First-principles data

Zn2SO [P4/mmm], (110) surface, 7.1 Å film by MACE-MPA-0 (machine-learned potential) -> surface energy σ -0.07 J/m2
GaInPSb [R3m, rhombohedral], (11-20) face, film 8.6 angstroms in thickness by PBE+D3 (remark: doubtful: it includes the strain energy of another functional's geometry) -> surface energy σ 0.39 J/m2
SnSiO4 [Cmmm, orthorhombic], (0 1 0) face, film 16.1 angstroms in thickness by SevenNet-l3i5 (machine-learned potential) -> surface energy σ 1.17 J/m2
hcp Cu [P63/mmc], (0001) surface, 6.3 Å film by GGA-PBE -> surface energy σ 1.33 J/m2; vs observed: Cu (Fm-3m): mean surface energy = 1.67 J/m²